DFT results

Calculations on a freestanding [2-1-10]-oriented nanowire, 0.76 nm in diameter, of Pd2Al3 [P-3m1, #164] (12 atoms per unit cell, composition Al7Pd5) with PBEsol on rescaled r2SCAN geometries (remark: partly reconstructed from the ideal cut) yield a DOS at EF of 0.430 states/(eV atom). Calculations on an In atom (with a share of the trapped electrons; neighbours O at 2.11, 2.13, 2.16 and 2.30 Å; nearest metal In at 2.77 Å; 2.87 Å from the defect) at interstitial H (charge -1; as a hydroxyl; nearest metals Ga at 2.4 Å, Ga at 2.4 Å, Ga at 2.5 Å, Ga at 2.7 Å and In at 2.9 Å) in a-InGaO (In:Ga = 1:2) with r²SCAN (remark: such values missed their lab check, which had only other elements; a learned potential made the glass; metals trap two of the electrons, and in HSE06 such forms are almost never as stable as charge +1; includes a lasting rearrangement of the glass; the sign means little, as η is near 1) yield a C_Q(¹¹⁵In) of -198 MHz and an asymmetry parameter of the nuclear quadrupole interaction of 0.92. Calculations on the aqueous reaction Si(OH)F2-NHSiH3 + HF + H3PO4 (Si–N cleavage, silicon nitride cluster model) (3 more waters included explicitly, 1 mol dm⁻³ etchant with its components already associated, proceeds associatively) with r2SCAN-D4/SMD//B3LYP-D4 (remark: this method missed its lab check; the change with temperature is unreliable; ωB97M-V's Si-N barriers are far below those from measured etch rates) yield a lg(k/s⁻¹) per bond from Eyring theory at 80 °C and c(preassociated etchant) = 1 mol/L of 7.0 and a lg(k/s⁻¹) per bond from Eyring theory at 160 °C and c(preassociated etchant) = 1 mol/L of 6.2. Calculations on monoclinic ZrO2, space group P21/c, with Mg on 3.12% and W on 3.12% of cation sites (fully relaxed Zr30MgWO64 supercell, one special quasi-random structure) with r²SCAN (remark: not checked against measurements) yield an energy relative to the polar orthorhombic Pca2_1 phase of -48.2 meV per formula unit.